## otherwise clean Si(001)-2x1 strained in plane by −3.0%, reaction Cl* + H* → HCl(g) (recombinative desorption) at neighbouring atoms of two dimers in one row (Si-Cl and Si-H), 2.22 nm² surface cell
HSE06-D3(BJ)//r2SCAN+rVV10 results
remark: r2SCAN+rVV10 missed its lab check on barriers; a state with two lone dangling bonds may have a lower, spin-polarized form; no saddle was found
activation energy barrier (Ea): 2.54 eV

## methyl-terminated amorphous SiO2 with residual OH (2.8 Si-CH3 and 1.4 OH per nm²), a model of SiOCH, reaction O-H* + Hf(NO3)4 → O-Hf(NO3)3* + HNO3, 1.45 nm² supercell
ωB97M-V//r2SCAN+rVV10 results
remark: r2SCAN+rVV10 missed its lab check on barriers; one patch of a glass that a learned potential made; the saddle covers only an earlier part of the step; the slab may have a lower form
reaction barrier from the adsorbed state: 0.46 eV
ETS − E(separated reactants): -0.68 eV